DFT results

Ti3ZnLa2O10 (space group No. 119) by DFT-r2SCAN -> maximum longitudinal piezoelectric stress coefficient 0.01 C m⁻², maximum longitudinal piezoelectric strain constant 0.0 pC/N, highest shear-mode piezoelectric charge coefficient 0.4 pC/N, abs(d_h) 0.0 pC/N, piezoelectric voltage constant g_33 maximized over crystal orientation 0.0 mV m/N, largest squared thickness coupling factor 0.0 %
ε-Bi2O3 (space group Pccn), holes by HSE06 with spin–orbit coupling -> Seebeck coefficient S at T = 300 K and doping concentration 1e+18 cm⁻³ 525 μV/K, Seebeck coefficient S at T = 300 K and doping concentration 1e+19 cm⁻³ 329 μV/K, Seebeck coefficient S at T = 300 K and doping concentration 1e+20 cm⁻³ 151 μV/K, Seebeck coefficient S at T = 300 K and doping concentration 1e+21 cm⁻³ 70 μV/K
Ta2AuF12 (space group No. 2) by r²SCAN+rVV10 and HSE06 -> position of the strongest infrared absorption band 599 cm^-1, IR intensity of the most intense mode 973 km/mol, total integrated IR intensity 4213 km/mol, wavenumber of the highest-lying longitudinal polar phonon 740 cm^-1
Eu3B2O6 (space group No. 15) by r²SCAN and HSE06 -> static ε_r 9.3